Within r²SCAN+rVV10, CeP2S6 in P42/m is found to have an electron DOS effective mass of 29 m₀, an electron effective density of states (Nc) at 300 K of 3.9e+21 cm⁻³, an energy separation between the two lowest conduction bands of 0.00 eV, a hole effective mass of 2.9 m₀, a m*_DOS,h of 4.5 m₀ and a valence band effective density of states N_v at 300 K of 2.4e+20 cm⁻³. Within DFT (r2SCAN), Al2GeSe4 in Cccm is found to have a calculated direct band gap deformation potential ∂E_g,dir/∂ln V of -2.37 eV and a modulus of hydrostatic compression of 39.6 GPa. Tl4CrSe4 in C2/m was studied in r²SCAN+rVV10, where its magnitude of the spin contribution to the chromium magnetic moment in the presence of SOC equals 2.90 μB and its total spin mag. moment incl. SO coupling equals 2.57 μB per formula unit. Within r²SCAN+rVV10, Rb3AlAs2 in Ibam is found to have a principal EFG component V_zz at the Al site of -0.23 ×10²¹ V/m², an aluminum electric field gradient (EFG) asymmetry parameter of 0.85, an abs(C_Q) for Al of 0.803 MHz, a frequency of the uppermost Al NQR line of 0.217 MHz, a principal EFG component V_zz at the As site of -9.94 ×10²¹ V/m² and an arsenic electric field gradient (EFG) asymmetry parameter of 0.08. La₃RuTl in P6₃/m, No. 176 was studied in DFT (r2SCAN), where its La 5d orbital occupancy per atom equals 2.1, its barycentre of the filled part of the La 5d band referenced to the Fermi energy equals -1.65 eV, its La 4f orbital occupancy per atom equals 0.2, its barycentre of the filled part of the La 4f band referenced to the Fermi energy equals -1.43 eV, its Ru 4d orbital occupancy per atom equals 7.3 and its barycentre of the filled part of the Ru 4d band referenced to the Fermi energy equals -2.23 eV. Within DFT (r2SCAN), Cu₂MnSb in P4/mmm, No. 123 is found to have an imaginary part of the dielectric constant due to interband transitions at 3 eV of 13 and an imaginary part of the dielectric constant due to interband transitions at 5 eV of 7.6. YMnTeO₆ in C2/c, No. 15 was studied in r²SCAN+U, where its ⟨V_Bader⟩(Y) equals 12.9 Å³, its ⟨V_Bader⟩(Mn) equals 7.9 Å³, its ⟨V_Bader⟩(Te) equals 8.4 Å³ and its ⟨V_Bader⟩(O) equals 13.8 Å³. Within r²SCAN+rVV10, Zr₄AsTe₅ in C2/m, No. 12 is found to have a Drude plasma frequency of 2.33 eV, an rms Fermi velocity ⟨v_F²⟩^(1/2) of 4.03 ×10⁵ m/s, a bulk resistivity × electron mean free path of 38.9 ×10⁻¹⁶ Ω m², an ω_p,min of 1.21 eV, a plasma frequency along the direction where it is highest of 3.23 eV and an electrical resistivity times electron mean free path (ρ·λ) for transport along the best axis of 20.9 ×10⁻¹⁶ Ω m².